- melt-quenched amorphous InGaZnO4 (quench rate 270 K/ps), Ga atom (neighbours O at 1.89, 1.92, 1.95 and 2.01 Å; H at 1.67 Å; nearest metal Ga at 3.00 Å; 1.67 Å from the defect) at interstitial H (charge -1; as H on metal; nearest metals Ga at 1.7 Å, Zn at 1.8 Å, Zn at 2.6 Å, In at 3.0 Å and Ga at 3.1 Å): r²SCAN ΔSCF (remark: not checked against measurements; a learned potential made the glass; usually not the lowest form at this charge; without the cell's charged background, about 0.2 eV higher per unit of positive charge) gallium 2p core-level binding energy minus its mean value in the film without defects -0.26 eV